DFT results

Compound, Symmetry, System, Theory, Remark, Result
radium oxide, #225, -, DFT (r2SCAN), no self-trapped carrier was found, hole self-trapping energy 0.00 eV
O₃₀PdZn₂₈, #157, -, DFT (r2SCAN), -, G-modulus 36 GPa; Young modulus 99 GPa
Cu2GaS3, Imm2, -, DFT (r2SCAN), -, bulk modulus 86 GPa
HfMo, #221, -, DFT (r2SCAN), -, formation energy per atom 0.06 eV per atom
L12 LaPb3, Pm-3m, (111) surface, DFT (r2SCAN), -, γ_surf 0.50 J/m^2
CuPdSb₂, #164, "(101̄0)-oriented surface, slab: large", DFT (r2SCAN), -, F adsorption energy (r2SCAN) 0.04 eV
La₃OSi₂, #15, (110)-oriented surface, DFT (r2SCAN), -, adsorption energy of the undissociated H₂ molecule with the r²SCAN meta-GGA -0.14 eV
Li₂N₄Ti₃, #166, -, DFT (r2SCAN), -, computed energy band gap 0.00 eV
AlB₂₆C₆MgN₂₀Na, #143, -, hybrid DFT (HSE06), -, computed energy band gap 0.05 eV
B₃MoTi, #63, (170)-oriented surface, DFT (r2SCAN), -, γ_surf 2.85 J/m^2
AlCo₄Ni₅, #65, -, "r2SCAN, from the Fermi surface", -, ⟨ħω_p⟩ 4.78 eV
BiCo₂S₂Sb, #4, -, r2SCAN+rVV10, -, formation energy per atom -0.30 eV per atom
gallium(II) sulfide, #84, -, "r2SCAN+rVV10, without spin-orbit coupling, averaged at 300 K, over all directions", -, direction-averaged hole mass 13.61 mₑ
Cu₂MgSiTe₄, #7, carriers: holes, "HSE06 with spin-orbit coupling where it matters, averaged at 300 K, over all directions", -, HSE06 mean hole effective mass mh* 0.45 mₑ
FeMoN₂, #194, (101̄3)-oriented surface, RPBE, -, DFT-RPBE adsorption energy E_ads of O -1.19 eV; adsorption energy of CO calculated with the RPBE functional -1.32 eV; ΔE_O* − ΔE_CO* from RPBE 0.12 eV
reidite-type hafnium silicate, -, -, DD-r2SCANH with spin-orbit coupling, -, energy by which the lowest direct gap exceeds the band gap with the DD-r2SCANH functional 0.15 eV